Calculations on C28H26N4S4 (P-1) (pressure: 3 GPa) with HSE06+D3(BJ) (remark: doubtful: the cell isn't fully relaxed) yield a calculated smallest direct gap of 1.176 eV.